Computed values

La2Mg2Sb3 (C2/m)
functional: r2SCAN+rVV10
elastic constant (C44): 33.0 GPa
elastic constant (C55): 28.8 GPa
elastic constant (C66): 27.3 GPa
elastic constant (C15): -9.5 GPa
elastic constant (C25): 0.1 GPa
elastic constant (C35): 2.0 GPa

Sr3Pt2Ge4 (C2/m)
functional: r²SCAN
elastic constant (C44): 34.0 GPa
elastic constant (C55): 52.2 GPa
elastic constant (C66): 33.5 GPa
elastic constant (C15): -11.4 GPa
elastic constant (C25): -18.9 GPa
elastic constant (C35): -24.0 GPa

Li2S2O7 (Pnma)
functional: r²SCAN
elastic constant (C11): 99.4 GPa
elastic constant (C12): 13.4 GPa
elastic constant (C13): 28.6 GPa
elastic constant (C22): 78.2 GPa
elastic constant (C23): 23.9 GPa
elastic constant (C33): 50.5 GPa

SrMn4S8 (R-3m)
functional: r²SCAN
elastic constant (C11): 82.2 GPa
elastic constant (C12): 38.9 GPa
elastic constant (C13): 16.7 GPa
elastic constant (C33): 54.1 GPa
elastic constant (C44): 12.8 GPa
elastic constant (C14): 0.6 GPa

Ti6VBi (Amm2)
functional: r²SCAN
remark: elastically unstable
elastic constant (C44): 63.9 GPa
elastic constant (C55): -3.3 GPa
elastic constant (C66): 63.2 GPa

CaYNi4P4 (P4/mmm)
functional: r²SCAN
elastic constant (C11): 265 GPa
elastic constant (C12): 60.6 GPa
elastic constant (C13): 92.8 GPa
elastic constant (C33): 238 GPa
elastic constant (C44): 104 GPa
elastic constant (C66): 60.5 GPa

La3Au2Zn2Si4 (Immm)
functional: r²SCAN
elastic constant (C44): 68.8 GPa
elastic constant (C55): 58.8 GPa
elastic constant (C66): 52.3 GPa

MoSi (Pnma)
functional: r²SCAN
elastic constant (C11): 354 GPa
elastic constant (C12): 135 GPa
elastic constant (C13): 156 GPa
elastic constant (C22): 400 GPa
elastic constant (C23): 124 GPa
elastic constant (C33): 518 GPa

Sr6Sn2N (P-3m1)
functional: r²SCAN
elastic constant (C11): 71.2 GPa
elastic constant (C12): 13.4 GPa
elastic constant (C13): 11.8 GPa
elastic constant (C33): 62.1 GPa
elastic constant (C44): 12.6 GPa
elastic constant (C14): 0.9 GPa

C26H36N4O8Zn (P-1)
functional: r2SCAN+rVV10
elastic constant (C11): 17.9 GPa
elastic constant (C12): 9.0 GPa
elastic constant (C13): 14.3 GPa
elastic constant (C22): 20.6 GPa
elastic constant (C23): 9.6 GPa
elastic constant (C33): 57.2 GPa

Ca3InBi2N (Immm)
functional: r2SCAN+rVV10
elastic constant (C44): 11.4 GPa
elastic constant (C55): 11.4 GPa
elastic constant (C66): 45.5 GPa

Co5Rh (C2/m)
functional: r²SCAN
elastic constant (C44): 151 GPa
elastic constant (C55): 108 GPa
elastic constant (C66): 149 GPa
elastic constant (C15): -54.6 GPa
elastic constant (C25): -5.4 GPa
elastic constant (C35): 59.5 GPa